DFT results

At the r2SCAN + T-matrix and Boltzmann transport level, a calcium-on-gallium substitution in indium gallium zinc oxide (R3m) (ordered model, charge -1, no free-carrier scattering, 1e20 defects/cm³, averaged over directions) (remark: this method missed its lab check on dopants that give free carriers; the defect's scattering is probably a little low; the real, disordered material conducts heat much less well) shows a lattice thermal conductivity at 200 K of 36.6 W/(m K), a lattice thermal conductivity at 400 K of 15.8 W/(m K) and a lattice thermal conductivity at 600 K of 10.2 W/(m K). According to rev-vdW-DF2 + harmonic transition-state theory, O diffusion toward the bulk at the Cu(111) surface (2.0 O atoms/nm², from its most stable site up to 2.15 Å deep to that 2.15 to 4.3 Å deep) has a log10 of the rate constant in s⁻¹ (200 °C) of 0.3, a log10 of the rate constant in s⁻¹ (300 °C) of 2.5 and a log10 of the rate constant in s⁻¹ (400 °C) of 4.0. At the PBEsol level, osmium monosilicide (Pm$\bar{3}$m) (remark: not checked against measurements; uses lower magnetic states in which it wasn't relaxed) shows a Schottky defect formation energy per formula unit (defects far apart) of 2.38 eV, an antisite pair formation energy (defects far apart) of 6.90 eV, a Os Frenkel pair formation energy (defects far apart) of 9.79 eV and a Si Frenkel pair formation energy (defects far apart) of 7.93 eV. At the ωB97M-V with measured sublimation enthalpies level, the reaction Rh(C2H4)2(acac)(g) + 47/2 H2O2(g) → Rh(s) + 9 CO2(g) + 31 H2O(g) (acac: acetylacetonate) (remark: this method missed its lab check) shows a reaction enthalpy at 298 K of -77.86 eV. At the PBEsol ΔSCF on r2SCAN geometries level, aluminum on a lattice site next to zinc on a lattice site in diamond cubic silicon (Fd$\bar{3}$m) (charge -1, atom: Zn with 3 Si at 2.32 to 2.33 Å and 1 Al at 2.75 Å, part of the defect) (remark: such values missed their lab check, which had only other elements; one k-point can split like atoms by about 0.3 eV; less sure, as charge may have moved towards the hole) shows a core-level Zn 2p binding-energy shift (relative to Zn on Si's site at charge -2) of 0.86 eV. At the r2SCAN level, S solute at the (10$\bar{1}$1)[1$\bar{2}$10] symmetrical tilt grain boundary in hcp Ru (substituting for Ru 1.9 Å from the boundary plane, one solute atom per 0.66 nm²) (remark: this method missed its lab check) shows a segregation energy from a substitutional site in bulk Ru (negative if bound) of -0.66 eV. According to r2SCAN+rVV10//rev-vdW-DF2, CH$_2$N adsorbed on the Al-terminated RuAl(100) surface (remark: the same calculation in rev-vdW-DF2 missed its lab check) has a formation energy (against CH4(g), NH3(g) and H2(g)) of 1.51 eV. According to r2SCAN, interstitial fluorine (F$_{\mathrm{i}}$) diffusion in rutile germania (P4$_2$/mnm) (path: the lowest for long-range travel along one line, charge +1) (remark: a rival form or path lies close; it may have changed its form; not checked against measurements) has a migration barrier at -2% biaxial strain in the (001) plane of 1.504 eV. At the PBEsol level, the band of the bend of OH bonded to Ga (the 2nd highest in wavenumber of 4 such; 2 modes per cell) on hydroxylated β-Ga2O3(010), with 5.8 terminal OH and 5.8 bridging OH per nm² (1.4 nm² cell) (remark: such values missed their lab check in r2SCAN+rVV10) shows a harmonic wavenumber (intensity-weighted mean) of 932 cm-1. At the rev-vdW-DF2 level, the reaction CCNH* → CCN* + H* on Ni/Si-terminated NiSi(111) (remark: not checked against measurements) shows a reaction energy (each species adsorbed separately) of -0.13 eV. At the DD-r2SCAN level, a native gallium interstitial in wurtzite gallium nitride (P6$_3$mc) (in its lowest form at each charge) (remark: not checked against measurements) shows a lowest principal value of the elastic dipole (positive if it expands the crystal) (charge +3, Fermi level at the valence band top) of 12.3 eV, a middle principal value of the elastic dipole (positive if it expands the crystal) (charge +3, Fermi level at the valence band top) of 22.3 eV and a highest principal value of the elastic dipole (positive if it expands the crystal) (charge +3, Fermi level at the valence band top) of 22.3 eV. At the r2SCAN+rVV10 level, an unsupported (011) nanosheet comprising 7 cationic layers of orthorhombic Pbcn-HfO$_2$ (indexed on a 4.9 × 5.7 × 5.2 Å cell, bare) (remark: not checked against measurements) shows a surface energy (mean of both faces) of 2.06 J/m2, an energy relative to the bulk monoclinic (P21/c) phase of 816.4 meV per cation, an energy of the crystal that it was cut from relative to the bulk monoclinic (P21/c) phase of 120.4 meV per cation and a magnitude of the difference between its faces' vacuum levels of 0.00 eV. According to rev-vdW-DF2, the decomposition of chemisorbed or physisorbed NHNH to surface-bound NHN and H on N/Ti-terminated TiN(100) has a N-H distance in the transition state (breaking bond) of 1.36 Å, a magnitude of the transition state's imaginary frequency (rigid slab) of 1313 cm-1, a net Bader charge on the adsorbate in the transition state of -0.73 e and a zero-point correction to the forward barrier of -0.14 eV. According to HSE06 on r2SCAN geometries, an extra Sn atom in organosilicate glass (SiCOH) with CH$_2$ as a quarter of its bridges (charge 0, mean over cells) (remark: not checked against measurements; the glass is a bond-switching model) has a barrier to migrate 10 Å from its lowest site of 2.40 eV. At the PBEsol (partly with r2SCAN force constants) + T-matrix and Boltzmann transport level, Mg on C's site in 4H-SiC (P63mc) (4H polytype, quasi-cubic (k) C site, charge +4, Mg relaxed off the site, like an interstitial beside a vacancy, no free-carrier scattering, 1e20 defects/cm³, averaged over directions) (remark: the same calculation in r2SCAN missed its lab check on dopants that give free carriers; the defect's scattering is probably a little low; from a small supercell, whose images affect the defect strongly; rough, as an atom is too loosely held to be harmonic) shows a lattice thermal conductivity at 300 K (free paths limited by boundaries to 20 nm) of 21.0 W/(m K), a lattice thermal conductivity at 300 K (free paths limited by boundaries to 100 nm) of 40.6 W/(m K) and a lattice thermal conductivity at 300 K (free paths limited by boundaries to 1000 nm) of 70.5 W/(m K). According to HSE06 on r2SCAN geometries, 3C-SiC (F-43m) with Ga on 6.25% of the Si sites (3.0×10²¹ cm⁻³) (periodic array of neutral dopants, at the undoped r2SCAN lattice, no spin-orbit coupling) (remark: not checked against measurements) has a Fermi level below the valence band edge (undoped host with as many holes in rigid bands) of 0.271 eV and a density of states at the Fermi level (undoped host with as many holes in rigid bands) of 1.5e+22 per eV per cm³. According to transition-state theory on r2SCAN+rVV10, the reaction Mo(NtBu)2(NMe2)2 → C12H29MoN4* + H* (by C-H scission; Mo(NtBu)2(NMe2)2 = bis(tert-butylimido)bis(dimethylamido)molybdenum) on clean (110) surface of molybdenum (1.54 nm² cell, gas at 10 Pa) (remark: this method missed its lab check on sticking probabilities; a lower path may exist; with estimated vibrations) has a Arrhenius activation energy of the reaction from the adsorbed state (250 °C) of 0.77 eV, a log10 of the prefactor of the reaction from the adsorbed state in s⁻¹ (250 °C) of 13.8, a log10 of the rate constant of the reaction from the adsorbed state in s⁻¹ (250 °C) of 6.4, a log10 of the reverse rate constant in s⁻¹ (250 °C) of -3.5 and a log10 of the reaction probability per collision (250 °C) of 0.0. According to r2SCAN+rVV10, ZrCp(NMe2)3 adsorbed on dried amorphous SiO2, with strained, exposed Si and 1.4 free OH per nm² (coverage 0.69 per nm², intact) (remark: partly dissociated, with a bond stretched by over 18%; one small patch, and a learned potential made the glass; the surface is metastable, as it has a lower form; at best metastable, as a reacted form is lower in r2SCAN+rVV10) has a deformation energy of the surface of 3.63 eV, a deformation energy of the adsorbate of 2.54 eV, an interaction energy of the deformed adsorbate and surface of -9.64 eV and a nonlocal dispersion term of the adsorption energy of -0.78 eV. At the r2SCAN level, interstitial H in amorphous In-Ga-Zn-O with an In:Ga:Zn atomic ratio of 10:1:1 (remark: a learned potential made the glass; not checked against measurements; in r2SCAN it would probably ionise first at some sites) shows a standard deviation over sites of the lowest single-hop barrier (charge -1, H moves among the metals) of 0.44 eV. According to rev-vdW-DF2, a 3-atom Ag cluster on bare InP(110) (unreacted with the surface) (remark: the same calculation in r2SCAN+rVV10 missed its lab check) has an energy of the heaped or upright form less the flat-lying form of 1.17 eV. At the LDA level, tin-alloyed rutile TiO$_2$ containing 6 Sn in place of Ti per 8 formula units (one quasi-random cell, stress-free) (remark: not checked against measurements) shows an energy relative to 0.25 rutile TiO2 + 0.75 rutile SnO2 of 82.3 meV per formula unit. According to optB86b-vdW, a bilayer of α-In2Se3-type Ga2Se3 (fourfold side down) on α-In2Se3-type Ga2Se3 (fourfold side up) in AcBbA CbBaC stacking (sites lettered from the bottom, anions in capitals) (remark: not checked against measurements) has an interlayer shear mode of rigid layers of 13.2 cm-1 and an interlayer breathing mode of rigid layers of 21.9 cm-1. According to r2SCAN+rVV10, a C atom (bonded to H, 2 C and Mg; one of 6 alike) of intact adsorbed MgCp2 on amorphous Si$_3$N$_4$ (NH$_2$: 4.3 nm⁻², NH: 4.3 nm⁻²) (coverage 0.86 per nm²) (remark: one small patch, and a learned potential made the glass; the surface is metastable, as it has a lower form; partly dissociated, with a bond stretched by over 18%) has a bond length C-H of 1.08 Å, a bond length C-C of 1.41 Å, a bond length C-Mg of 2.51 Å and a height above the adsorbate-free surface's top heavy atom of 2.0 Å. According to PBEsol on r2SCAN+rVV10 geometries, a wurtzite Al$_{0.75}$Sc$_{0.25}$N(0001) capacitor with short-circuited W(110) electrodes (8 cation planes thick, ordered alloy with zigzag chains of the rarer cation, bcc W strained to fit the film, abrupt single-domain model) (remark: not checked against measurements; the electrode is strained by up to 6.7%) has an out-of-plane electric field in the film (negative if it opposes the polarization) of 4.7 MV/cm.